Simulation summary

Formula; Space group; Case; Theory; Density of states within about 0.4 eV of the Fermi level [states/eV per atom]
rhombohedral Sb3Se4; R-3m; -; LDA; 0.399
hexagonal In4Rh2Sc3; P-6; Al_In center (12-fold site), substitution level 1/12; N12; 0.562